DFT results

Mg3CdZn2Se6 [P3m1]; r2SCAN meta-GGA; crystallographic density D_x 4.285 g/cm^3; average nearest-neighbour interatomic distance 2.520 Å; lattice parameter a 4.156 Å; c 20.46 Å; ⟨d⟩ from the Se site to its 4 NNs 2.550 Å
Sc2InAlN4 [P3m1]; LDA+SOC; effective mass of electrons 0.32 mₑ
Ba2CaSb2 [P-3m1]; vdW-DF-cx; theoretical E_g (direct) 0.621 eV
Ta4CrRu3N4 [I4mm]; r2SCAN meta-GGA; D(E) averaged from about 0.4 eV below to about 0.4 eV above E_F 0.641 states/eV per atom; largest normal-mode wavenumber at the simulation cell's Brillouin-zone center 652.9 1/cm; enthalpy of mixing ΔH_mix from the P4/nmm end members TaCrN and TaRuN 23.71 meV atom⁻¹
Ta3FeRh2 [P4/mmm]; DFT (PBEsol); elastic stiffness c33 396.0 GPa; elastic stiffness c44 83.59 GPa; Poisson's ratio (Voigt–Reuss–Hill average) 0.369; v_L (polycrystal) 4.880 km s⁻¹; aggregate shear-wave velocity V_S 2.226 km s⁻¹; Debye temperature (elastic) 303.9 K
CoZnSi [P21/m]; HISS; D(E) averaged from about 0.2 eV below to about 0.2 eV above E_F 0.280 states/eV per atom
Sr3CaO4 [Cmmm]; PET-MAD-S 1.6 (machine-learned potential); softest optical mode frequency at q = 0 (negative if unstable) 106.8 1/cm; average κ_L at 300 K 6.558 W/mK; isotropic average of the lattice thermal conductivity tensor at 300 K in the absence of isotopic disorder 6.575 W/mK
CdCu2GeTeSe3 [Cm]; r2SCAN meta-GGA; formation energy per atom -0.36 eV atom⁻¹
Cd4Zn2Se2Te3S [P1], biaxially strained by +2% in the (100) plane, cell otherwise fixed; HSE06 hybrid DFT (remark: without LO-TO splitting); ω_max(Γ) 255 1/cm
Cu2InScSe3S [P1], in the Cu2InAlSe3S lattice; DFT-LDA; theoretical bandgap energy 0.99 eV
Pb3Sn2S3Se2 [R3m], at 0.5 GPa; DFT (PBEsol); softest optical mode frequency at q = 0 (negative if unstable) 35.31 1/cm
LaIrPt [Imma]; r2SCAN+rVV10; D(E) averaged from about 0.2 eV below to about 0.2 eV above E_F 0.631 states/eV per atom